{"compound": "the gas-phase protolysis SiCl4 + H2O2 → SiCl3OOH + HCl", "method": "PW6B95-D3(BJ)//ωB97X-D3(BJ)", "ΔH of reaction at 298 K [kJ mol⁻¹]": -3.0}
{"compound": "zincblende BP", "space_group": "F-43m", "system": "boron vacancies, charge -3, no free-carrier scattering", "method": "HSE06 (partly with r2SCAN force constants) + T-matrix and Boltzmann transport", "remark": "the same calculation in r2SCAN missed its lab check on dopants that give free carriers; from a small supercell, whose images affect the defect strongly; a lower structure may have been missed; this charge state may not be the stable one", "concentration of defects at which the phonon thermal conductivity at 300 K falls by 10% [cm^-3]": 2.1e+18, "concentration of defects at which the phonon thermal conductivity at 300 K falls by 50% [cm^-3]": 3.7e+19}
{"compound": "amorphous indium gallium zinc oxide (In:Ga:Zn = 1:3:2 in atomic ratio) with interstitial hydrogen", "method": "HSE06 (relaxed in HSE06)", "remark": "a learned potential made the glass; not checked against measurements; leaves out levels buried in the valence band; some of its traps are shallow in r2SCAN, and may ionise in a larger cell", "standard deviation over sites of the filled Kohn-Sham defect level (charge -1, as a hydroxyl beside two trapped electrons) [eV]": 0.43}
{"compound": "cubic diamond (C)", "system": "nearest-neighbor B_C–Va_C pair, charge 0, spin 1/2, about Cs symmetry, nucleus: C with 3 C at 1.50 to 1.51 Å, 2.67 Å from the atom with the most spin", "method": "HSE06", "remark": "may be spin-contaminated", "smallest-magnitude principal value of the ¹³C hyperfine tensor [MHz]": -31.5, "middle principal component of the carbon-13 HFC tensor (ordered by magnitude) [MHz]": -32.9, "¹³C hyperfine principal value Azz (largest in magnitude) [MHz]": -103, "core polarisation term of the ¹³C isotropic HFCC [MHz]": 28.1}
{"compound": "amorphous phase of In-Ga-Zn-O with 2:2:1 cation stoichiometry", "system": "In atom (bonded to 6 O; 3.87 Å from the defect) at interstitial H (charge -1; as H on metal; nearest metals In at 1.8 Å, In at 2.0 Å, Ga at 2.8 Å, In at 3.1 Å and Zn at 3.2 Å)", "method": "HSE06 on r2SCAN geometries", "remark": "such values missed their lab check, which had only other elements; a learned potential made the glass; usually not the lowest form at this charge", "¹¹⁵In quadrupolar coupling constant C_Q [MHz]": 276}
{"compound": "amorphous InGaZnO4 of low density (4.75 g/cm³)", "system": "Ga atom (bonded to 4 O at 1.84 to 1.88 Å), defect-free, quenched sample 8", "method": "r2SCAN with semicore states", "remark": "such values missed their lab check; a learned potential made the glass", "⁷¹Ga quadrupole coupling constant (C_Q) [MHz]": -9.6}
{"compound": "N2H4 adsorbate on a hydroxylated Y2O3(111) surface (bixbyite structure) with a bridging OH coverage of 3.1 per nm²", "system": "coverage 0.52 per nm², intact", "method": "r2SCAN+rVV10", "remark": "not checked against measurements", "Ead (negative values indicate attraction to the surface) [eV]": -1.28}
{"compound": "β-Si3N4", "system": "nearest-neighbor B_Si–H_i pair, charge -1, spin 1/2, about C1 symmetry, nucleus: Si with 4 N at 1.73 to 1.76 Å, 2.57 Å from the atom with the most spin", "method": "DD-PBE0 on HSE06 geometries", "remark": "this charge is never the stable one", "Voronoi atomic spin population ρ [electrons]": -0.003}
{"compound": "the second intermediate in the aqueous cleavage of the B-N bond of B(NH2)(OH)-NHB(NH2)2 (a cluster model of boron nitride) by F⁻", "system": "3 further explicit waters, etchant at 1 mol/L, associative path; at this point: adduct", "method": "B3LYP-D4/C-PCM", "r(B–N_leaving) [angstrom]": 1.627, "boron–fluorine distance in the new bond [angstrom]": 1.456, "angle between the newly formed bond and the leaving-group bond [degrees]": 104}
{"compound": "gas-phase encounter complex of SiCl3(CH2CH2CH3) and Si(O)(OSiH3)3 leading to SiCl3(CHCH2CH3) and Si(OH)(OSiH3)3", "system": "doublet; second reactant: a molecular model of a non-bridging oxygen, which is an Si-O radical; surface modeled: silica", "method": "PBE0-D3(BJ)//ωB97X-D3(BJ)", "remark": "not checked against measurements", "enthalpy change from the free reactants at 298 K [kJ mol⁻¹]": -26.2}
{"compound": "Sn4 cluster adsorbed on monolayer WSe2", "system": "lowest form found, unreacted with the surface", "method": "GGA-PBEsol", "remark": "the same calculation in r2SCAN+rVV10 missed its lab check; the program warned about an electronic state; the flat form isn't level", "Eb = (E_slab + n E_atom − E_cluster/slab)/n [eV]": 2.64}
{"compound": "nitrogen incorporated in place of oxygen in an amorphous oxide of In, Ga and Zn in the atomic ratio 4:1:1", "system": "at an O site originally bonded to Ga at 2.07 Å, In at 2.18 Å, In at 2.19 Å, In at 2.20 Å", "method": "HSE06 (relaxed in HSE06)", "remark": "a learned potential made the glass; not checked against measurements, and a related check on crystals missed; one site in one model", "correlation energy U [eV]": 0.16}